Calculated properties

Mg2ZrO4 [No. 91]
functional: r2SCAN
modulus of rigidity: 73 GPa
Young's modulus: 188 GPa

Zr5Ge3 [P63/mcm]
functional: r2SCAN
modulus of rigidity: 80 GPa
Young's modulus: 200 GPa

ScNiAs [Pnma]
functional: r2SCAN
modulus of rigidity: 76 GPa
Young's modulus: 193 GPa

Mg5SnV12O36 [No. 12]
functional: r2SCAN
modulus of rigidity: 45 GPa
Young's modulus: 110 GPa

RuIrTe4 [No. 14]
functional: r²SCAN+rVV10
modulus of rigidity: 78 GPa
Young's modulus: 194 GPa

Rb2Ba5F12 [R-3m]
functional: r²SCAN+rVV10
modulus of rigidity: 19 GPa
Young's modulus: 51 GPa

K3SbO [No. 156]
functional: r²SCAN+rVV10
modulus of rigidity: 7 GPa
Young's modulus: 17 GPa

RuAlSb [No. 64]
functional: r²SCAN+rVV10
modulus of rigidity: 44 GPa
Young's modulus: 119 GPa